Simulation summary

PBEsol, at 300 K with vibrations predicts that YB2C (Pmma) has a PBEsol volume at 300 K including vibrational effects of 11.05 Å³/atom.
r2SCAN meta-GGA predicts that Ti2GaNaO2 (P-3m1, no. 164) has a largest local moment of 0.28 Bohr magnetons, a saturation magnetization of 0.00 T, an abs((N_↑ − N_↓)/(N_↑ + N_↓)) at EF of 0.0 % and a magnetic energy difference ΔE = E_other − EFM (lowest-energy other order) of -8 meV per magnetic atom.
r²SCAN+rVV10 predicts that Tl2Pd3Se2 (R-3m, no. 166) has a volume of 20.7 Å³/atom.
r2SCAN meta-GGA predicts that CaZnS4C4N4 (I-4, no. 82) has a static k value of 5.5.
HSE06 hybrid DFT predicts that Ba2AsBr (R-3m, no. 166) has a calculated E_gap of 1.78 eV.
PET-MAD, harmonic, on a structure that the potential relaxed and DFT didn't predicts that Sn2Ni4La (I4/mcm, no. 140) (element: Sn) has a minimum optical mode frequency at Γ from a machine-learning force field (MLFF, imaginary modes negative) of 56 1/cm, a highest Γ-point phonon frequency without LO-TO splitting (machine-learning potential) of 246 1/cm, a lowest cell-doubling zone-boundary phonon frequency (MLIP, imaginary modes shown as negative) of -33 1/cm, a largest imaginary phonon frequency from a machine-learning potential (given as negative, 0 if none) of -33 1/cm and a maximum phonon frequency (machine-learning potential) of 248 1/cm.
r²SCAN+rVV10 predicts that PdCsH4 (Cmcm, no. 63) has a net magnetic moment μ of 0.00 μB/atom.
r2SCAN meta-GGA gives KYNi2P2 (P63/mmc) a volume of 19.3 Å³/atom.
DFT (PBEsol) gives MgZr2CF4 (P-3m1) (wavelength: 1550, thickness: 10) a b* (yellowness/blueness) of 39, a metric chroma (C*) of 40, a solar absorption efficiency of a flat surface of 48 %, a light transmittance τv of a layer of thickness 10 nm under daylight illumination of 87 %, a width of the hyperbolic energy window of 1.96 eV and a reflectance contrast between polarisations at 1550 nm of 72 points.
r²SCAN+rVV10 gives Ba4KSb3O (I4/mcm, no. 140) a calculated Kane parameter Ep for the transition across the lowest direct bandgap of 0.02 eV and a calculated absorption onset offset E_onset − Eg of 0.35 eV.
r²SCAN+rVV10 predicts that NH4Na2I3 (Cm, no. 8) has a static k value of 8.9.
r2SCAN meta-GGA predicts that AgPd2H3 (Immm, no. 71) has a volume of 9.3 Å³/atom.